{"formula": "Ca₂ZnSn₂O₇", "sg": "No. 36", "xc": "r²SCAN+rVV10", "total magnetic moment per atom [Bohr magnetons per atom]": 0.00}
{"formula": "chalcopyrite CuBSe2", "sg": "I-42d", "xc": "HSE06+D3", "total magnetic moment per atom [Bohr magnetons per atom]": 0.00}
{"formula": "CoIrZnAl", "sg": "F-43m", "xc": "r2SCAN", "total magnetic moment per atom [Bohr magnetons per atom]": 0.00}
{"formula": "AgCu₂TaTe₂Se₂", "sg": "No. 35", "xc": "r2SCAN", "total magnetic moment per atom [Bohr magnetons per atom]": 0.00}
{"formula": "La2WO6", "sg": "Ccce", "xc": "r2SCAN", "total magnetic moment per atom [Bohr magnetons per atom]": 0.00}
{"formula": "Y₂Bi₄O₈Te", "sg": "No. 132", "xc": "r²SCAN+rVV10", "total magnetic moment per atom [Bohr magnetons per atom]": 0.00}
{"formula": "Sr₇Sb₂O₁₂", "sg": "No. 155", "xc": "r2SCAN", "total magnetic moment per atom [Bohr magnetons per atom]": 0.00}
{"formula": "Cu₂Cd₄ZnInS₈", "sg": "No. 111", "xc": "r2SCAN", "total magnetic moment per atom [Bohr magnetons per atom]": 0.00}
{"formula": "V₃ON₃", "sg": "No. 82", "xc": "r2SCAN", "total magnetic moment per atom [Bohr magnetons per atom]": 0.00}
{"formula": "Ag₇V₈O₂₄", "sg": "No. 5", "xc": "r2SCAN", "remark": "the magnetic order is undecided", "total magnetic moment per atom [Bohr magnetons per atom]": 0.03}
{"formula": "RbLi₂Bi₂SbSe₃S₃", "sg": "No. 12", "xc": "r²SCAN+rVV10", "total magnetic moment per atom [Bohr magnetons per atom]": 0.00}
{"formula": "Ta₂W₉N₁₈", "sg": "No. 189", "xc": "r2SCAN", "total magnetic moment per atom [Bohr magnetons per atom]": 0.00}
{"formula": "Na₄Si₃B₃O₁₂I", "sg": "No. 218", "xc": "r²SCAN+rVV10", "total magnetic moment per atom [Bohr magnetons per atom]": 0.00}
{"formula": "Cu₂NiTiO₄", "sg": "No. 13", "xc": "r²SCAN+U", "total magnetic moment per atom [Bohr magnetons per atom]": 0.00}
{"formula": "Nd₈V₇SiO₃₂", "sg": "No. 23", "xc": "r2SCAN", "remark": "4f moments left out; the magnetic order is undecided", "total magnetic moment per atom [Bohr magnetons per atom]": 0.02}
{"formula": "GaAl₂As₃", "sg": "No. 119", "xc": "r²SCAN+rVV10", "total magnetic moment per atom [Bohr magnetons per atom]": 0.00}
{"formula": "Ag4PbMg7Ga4Se16", "sg": "P-4", "xc": "r2SCAN", "total magnetic moment per atom [Bohr magnetons per atom]": 0.00}
{"formula": "Co₈Ir₁₅Zn₉", "sg": "No. 156", "xc": "r2SCAN", "total magnetic moment per atom [Bohr magnetons per atom]": 0.66}
{"formula": "CsAgSiTe₃", "sg": "No. 63", "xc": "r²SCAN+rVV10", "total magnetic moment per atom [Bohr magnetons per atom]": 0.00}
{"formula": "CaLaAlSiN₄", "sg": "No. 82", "xc": "HSE06", "total magnetic moment per atom [Bohr magnetons per atom]": 0.00}
{"formula": "La3YIr2", "sg": "R-3m", "xc": "r2SCAN", "remark": "the magnetic order is undecided", "total magnetic moment per atom [Bohr magnetons per atom]": 0.10}
{"formula": "Ba₃SrCu₈Te₈", "sg": "No. 6", "xc": "r2SCAN", "total magnetic moment per atom [Bohr magnetons per atom]": 0.00}
{"formula": "Mn₃Sc₂Te₃O₁₈", "sg": "No. 155", "xc": "r²SCAN+rVV10", "remark": "the magnetic order is undecided", "total magnetic moment per atom [Bohr magnetons per atom]": 0.12}
{"formula": "Sr3Ca3RhPd2", "sg": "P-62m", "xc": "BEEF-vdW", "total magnetic moment per atom [Bohr magnetons per atom]": 0.00}
{"formula": "LuSc₃O₆", "sg": "No. 206", "xc": "HSE06", "total magnetic moment per atom [Bohr magnetons per atom]": 0.00}
{"formula": "Pd₂AlGe", "sg": "No. 4", "xc": "r2SCAN", "total magnetic moment per atom [Bohr magnetons per atom]": 0.00}
{"formula": "CrAlSi", "sg": "No. 43", "xc": "r2SCAN", "total magnetic moment per atom [Bohr magnetons per atom]": 0.33}
{"formula": "tau-MnAl", "sg": "No. 123", "xc": "r2SCAN", "total magnetic moment per atom [Bohr magnetons per atom]": 0.00}
{"formula": "Mg₈CdMo₁₅O₃₂", "sg": "No. 8", "xc": "r²SCAN+U", "total magnetic moment per atom [Bohr magnetons per atom]": 0.00}
{"formula": "GeMoO₅", "sg": "No. 13", "xc": "r²SCAN+U+rVV10", "total magnetic moment per atom [Bohr magnetons per atom]": 0.00}
{"formula": "NiTi₁₁O₂₄", "sg": "No. 21", "xc": "r²SCAN+U", "total magnetic moment per atom [Bohr magnetons per atom]": 0.00}
{"formula": "Ba2Gd2W6Si6C3I", "sg": "P4/mmm", "xc": "r2SCAN", "remark": "the magnetic order is undecided", "total magnetic moment per atom [Bohr magnetons per atom]": 0.68}